Calculations on polar orthorhombic (Pca21) HfO2 with Ti on 12.5% of the cation sites ((111) film at -2% biaxial strain, one quasi-random Hf28Ti4O64 cell) with r2SCAN+rVV10 yield a mean polar displacement of the anions from their fluorite sites of 0.302 Å.

Calculations on polar orthorhombic (Pca21) ZrO2 with La on 6.25% of the cation sites and Mo on 3.12% of the cation sites (stress-free, one quasi-random Zr29La2MoO64 cell) with r2SCAN+rVV10 yield a mean polar displacement of the anions from their fluorite sites of 0.273 Å.

Calculations on polar orthorhombic (Pca21) Hf0.5Zr0.5O2 with Y on 6.25% of the cation sites and Ta on 6.25% of the cation sites ((001) film at +2% biaxial strain, one quasi-random Hf14Zr14Y2Ta2O64 cell) with r2SCAN+rVV10 yield a mean polar displacement of the anions from their fluorite sites of 0.258 Å.

Calculations on polar orthorhombic (Pca21) HfO₂ with Mg on 3.12% of the cation sites and compensating vacancies on 1.56% of the O sites ((001) film at +2% biaxial strain, one quasi-random Hf31MgO63 cell) with r2SCAN+rVV10 yield a mean polar displacement of the anions from their fluorite sites of 0.251 Å.